First-principles data

WC predicts that KNa4I5 [No. 71] (remark: doubtful: it includes the strain energy of another functional's geometry) has a formation energy of -1.46 eV per atom.

OFR2 predicts that Pb2SnTeSe2 [No. 8] (remark: doubtful: it includes the strain energy of another functional's geometry) has a formation energy of -0.49 eV per atom.